Computed values

- monoclinic hafnium dioxide in P21/c, point defect Lu_Hf, charge +1, spin 1, about C1 symmetry, nucleus: O with 2 Hf at 2.14 to 2.17 Å and 1 Lu at 2.35 Å, with the most spin: r²SCAN on HSE06 geometries (remark: a lower, rearranged state exists) ¹⁷O quadrupolar coupling constant CQ -12.0 MHz, Voronoi atomic spin population ρ 0.679 electrons